1. MoBr$_4$ on Si-terminated Mo$_3$Si(110) with 5.9 I atoms per nm² preadsorbed, 1.35 nm² cell: optB88-vdW//rev-vdW-DF2 (remark: the same calculation in rev-vdW-DF2 missed its lab check on clean surfaces; an adsorbed state may be short-lived) adsorption energy (negative values indicate binding) -0.56 eV
2. zinc-blende GaP (F-43m), O on P's site next to a vacancy of Ga, charge 0, spin 1, about C3v symmetry, nucleus: Ga with 4 P at 2.36 to 2.37 Å, 4.6 Å from the atom with the most spin, mean of 6 alike: PBEsol on HSE06 geometries (remark: the isotropic part lacks core polarization) A$_{iso}$(⁶⁹Ga) -4.18 MHz, dipolar hyperfine coupling T(⁶⁹Ga) (A∥ = A$_{iso}$ + 2T) -0.13 MHz
3. bond-breaking step that turns adsorbed SiH$_4$ into adsorbed SiH$_3$ plus hydrogen adatom on Si/Ti-terminated Ti$_5$Si$_3$(0001): harmonic transition-state theory on r2SCAN+rVV10//rev-vdW-DF2 (remark: the same calculation in rev-vdW-DF2 missed its lab check on barriers; run without spin, with rev-vdW-DF2's change with spin added; the program warned about an electronic state; it probably has a faster way to split) log10 k$_{fwd}$ (s⁻¹) at 200 °C 8.3, log10 k$_{fwd}$ (s⁻¹) at 300 °C 9.2, log10 k$_{fwd}$ (s⁻¹) at 400 °C 9.8, log10 of the site-normalized backward rate constant in s⁻¹ at unit coverages, 300 °C -0.4, log10 of the reaction probability per incident gas molecule at 300 °C 0.0
4. MoN (Pnma), vacancy-mediated migration of Bi, on Mo's site, paired with a vacancy of Mo, axes b < c < a: r2SCAN (remark: this method missed its lab check; the perfect host can distort, which makes this less sure; a structure wasn't relaxed in its final electronic state) extrinsic diffusion activation energy (fixed vacancy concentration) 1.60 eV
5. In-Zn-O in the amorphous phase (In:Zn at. ratio 1:5), O atom (bonded to 1 In and 3 Zn at 1.85 to 2.13 Å), defect-free, quenched sample 3: LAK on r2SCAN geometries (remark: such values missed their lab check; a learned potential made the glass; the sign means little, as η is near 1) ¹⁷O quadrupole coupling C_Q (eQV_zz/h) -1.74 MHz
6. excess Ni atom in non-crystalline TiSi$_2$O$_6$, charge +3, Fermi level at mid-gap, mean over cells' lowest sites: DD-PBE0 on r2SCAN geometries (remark: not checked against measurements; a learned potential made the glass; the glass settled further in some cells; charge or spin leaves the guest in some cells; an electronic state is unsure) solution energy with a gas-phase Ni atom as reference -1.41 eV
7. reaction Ti(N(CH3)2)2Cl2* + H* → Ti(N(CH3)2)2Cl* + HCl* on Si/Ti-terminated C54-TiSi2(131) (axes a < b < c): harmonic transition-state theory on RPBE//rev-vdW-DF2 (remark: a reactant or product has no intact minimum) log10 k$_{fwd}$ (s⁻¹ per site, unit coverages) at 200 °C 2.2, log10 k$_{fwd}$ (s⁻¹ per site, unit coverages) at 300 °C 4.4, log10 k$_{fwd}$ (s⁻¹ per site, unit coverages) at 400 °C 6.0
8. rock-salt MgO, O vacancy defect adjacent to B substituting for Mg, charge +2, spin 1/2, about Cs symmetry, nucleus: B with 3 O at 1.40 Å and 3 Mg at 2.44 to 2.45 Å, part of the defect, 4.87 Å from the atom with the most spin: PBEsol on HSE06 geometries isotropic ¹¹B hyperfine coupling constant -0.67 MHz, axial part b of the boron-11 hyperfine tensor (where A∥ = a + 2b) 0.73 MHz, C$_Q$(¹¹B) 3.17 MHz, atomic spin population (Voronoi partitioning) 0.022 electrons
9. TiH$_2$I$_2$ + H$_2$ → TiH$_3$I + HI (gas-phase protonolysis): CCSD(T)//ωB97X-D3(BJ) (remark: the same calculation in ωB97M-V missed its lab check on transition metals' reaction enthalpies) enthalpy of reaction at 298 K 197.4 kJ/mol
10. C_Se–V_Se complex with both defects in the same Se plane of free-standing monolayer 2H-MoSe$_2$: HSE06 (remark: not checked against measurements) formation energy when neutral (from graphite and solid Se) 6.35 eV
11. MoP (P$\bar{6}$m2), Pt impurity, rich limits set by the pure elements or spontaneous vacancies, ignoring other compounds: r2SCAN (remark: this method missed its lab check; this route is in doubt) activation energy for Mo-vacancy-mediated diffusion at equilibrium under Mo-rich conditions, referenced to the most stable site 6.18 eV, P-rich equilibrium activation enthalpy of diffusion via V_Mo, with its most stable site as the zero of energy 4.33 eV
12. polar orthorhombic HfO$_2$ (space group 29) with cation-site Al at 12.5% and compensating O vacancies on 3.12% of the O sublattice, (001) film at -2% biaxial strain, one quasi-random Hf28Al4O62 cell, uniform polarization reversal with the polar and spacer layers swapping roles: r2SCAN (remark: not checked against measurements; a more distorted form of the stress-free polar phase is lower) energy barrier for polarization reversal 17.6 meV per formula unit, energy offset of the reversed-polarization state from the starting state, without dopant migration -25.7 meV per formula unit, c-axis spontaneous polarization, half the polarization change on switching 34.2 μC/cm2
13. monoclinic HfO2(001) on amorphous SiO2, O atom (bonded to 4 Hf at 2.13 to 2.37 Å; 2.1 Å from the defect's centre; 5.2 Å into the monoclinic HfO2 from the interface) at an O vacancy (charge +2; 5.9 Å into the monoclinic HfO2 from the interface) in a stack: PBEsol ΔSCF on HSE06 geometries (remark: atoms' shifts narrowly missed their lab check; one small model of the interface) O 1s core-electron binding energy (CEBE) minus its mean inside the monoclinic HfO$_2$ without the defect 0.98 eV, initial-state binding-energy shift ΔE$_{init}$ of O 1s w.r.t. the interior average of pristine monoclinic-phase HfO$_2$ 1.08 eV, core-hole screening contribution to the O 1s binding energy shift, referenced to the average over interior sites of defect-free m-HfO$_2$ -0.10 eV
14. antiferrodistortive SrTiO$_3$, Os substituting for Ti, net spin 3 μB at charge +1 and 2 μB at charge 0: HSE06 (remark: depends on the cell's size; may include a distortion of the host itself; such values missed their lab check) photoluminescence linewidth at 0 K for recombination of a valence-band hole with the defect in charge state 0 0.54 eV
15. pre-reactive complex for the protonolysis reaction InF$_3$ + PH$_3$ → In(PH$_2$)F$_2$ + HF in the gas phase, singlet: ωB97X-D3(BJ) ΔS(298 K, 1 bar) relative to separated reactants -130.3 J/(mol K), Hirshfeld group charge Q of the atoms originating from the first reactant -0.38 e
16. In-Ga-O in the amorphous phase (In:Ga at. ratio 2:1), O atom (of a hydroxyl; neighbours In at 2.16 Å (which has 5 O), In at 2.21 Å (6 O); H at 0.971 Å; 0.97 Å from the defect) at interstitial H (charge -1; as a hydroxyl; nearest metals In at 2.8 Å, In at 2.9 Å, Ga at 2.9 Å, In at 3.0 Å and In at 3.1 Å): r2SCAN ΔSCF (remark: a learned potential made the glass; metals trap two of the electrons, and in HSE06 such forms are almost never as stable as charge +1; includes a lasting rearrangement of the glass; without the cell's charged background, about 0.2 eV higher per unit of positive charge) O 1s core-level binding energy shift relative to the O average in the defect-free film 1.38 eV
17. non-crystalline In–Ga–Zn oxide with [In]:[Ga]:[Zn] = 1:1:2, Ga atom (bonded to 4 O; 3.98 Å from the defect) at interstitial H (charge +1; as a hydroxyl; nearest metals Zn at 2.4 Å, Zn at 2.6 Å, Zn at 2.8 Å, Ga at 2.9 Å and In at 3.0 Å): HSE06 on r2SCAN geometries (remark: such values missed their lab check; a learned potential made the glass; includes a lasting rearrangement of the glass) C_Q(⁷¹Ga) 11.8 MHz
18. wurtzite CdS (P63mc) with Br on 2.78% of the S sites (5.5×10²⁰ cm⁻³), periodic array of neutral dopants, at the undoped r2SCAN+rVV10 lattice, no spin-orbit coupling: r2SCAN (remark: not checked against measurements) Fermi level relative to the conduction band minimum of the undoped host at the same electron concentration with a jellium background 0.950 eV
19. interstitial Ca in Si-rich a-SiN:H (13 at.% H), mean over cells' lowest sites: r2SCAN+rVV10 on r2SCAN geometries (remark: not checked against measurements; the glass is a bond-switching model; a charge between them is left out, as it didn't stay on the guest) (2+/0) level relative to the valence band maximum 1.12 eV
20. non-crystalline SiC hydrogenated to 42 at.% H (cell formula Si$_{40}$C$_{44}$H$_{60}$), reaction Si-C + H2S → Si-SH + H-C of one molecule with one Si-C bond, at one 1.9 Å bond picked for a low transition state, with the attacked Si bonded to 4 C, and the leaving C to 4 Si at angles of 84°, 104° and 136° to the bond, with the molecule beside it, before it reacts: r2SCAN+rVV10 (remark: the glass is a bond-switching model) Bader charge on Si at the site of attack 2.77 e, atoms-in-molecules (AIM) net charge of the leaving carbon -2.69 e, net atomic charge of the molecule's S from Bader analysis 0.01 e, Bader charge on the transferred H atom -0.02 e
21. Nb2N (P-31m), Be on N's site, the lowest of the inequivalent sites, rich limits set by the pure elements or spontaneous vacancies, ignoring other compounds: r2SCAN (remark: not checked against measurements) dissolution energy of Be from bulk Be (Nb-rich) 0.84 eV, dissolution energy of Be from bulk Be (N-rich) 4.00 eV
22. tetragonal (P4mm) PbTiO$_3$(001) sandwiched between RuO$_2$-terminated SrRuO$_3$(001) electrodes under short-circuit conditions, 17 cation planes thick, ending in PbO, cubic perovskite SrRuO3 strained to fit the film, abrupt single-domain model, with Ca in place of all the outermost cations at its top interface, polarized away from the top interface: TASK on r2SCAN+rVV10 geometries (remark: not checked against measurements; sensitive to spin; a band edge is near the Fermi level in r2SCAN+rVV10, so carriers may spill into the film) out-of-plane internal field E$_{int}$ in the film (positive if parallel to the polarization) -4.9 MV/cm
23. amorphous Ga-Zn oxide (Ga:Zn = 2:1), 24 Zn atoms, defect-free, quenched sample 4: LAK on r2SCAN geometries (remark: such values missed their lab check; a learned potential made the glass) mean absolute C_Q(⁶⁷Zn) (all sites) 20.0 MHz, mean absolute ⁶⁷Zn quadrupolar coupling constant C_Q over the 23 sites coordinated by 4 O atoms 18.9 MHz
24. TaN (P$\bar{6}$2m), Cr substituting for Ta, the lowest of the inequivalent sites, rich limits set by the pure elements or spontaneous vacancies, ignoring other compounds: optB86b-vdW on r2SCAN geometries (remark: not checked against measurements; may not be converged with the cell's size) dissolution energy of Cr from bulk Cr (Ta-rich) 1.78 eV, dissolution energy of Cr from bulk Cr (N-rich) -0.90 eV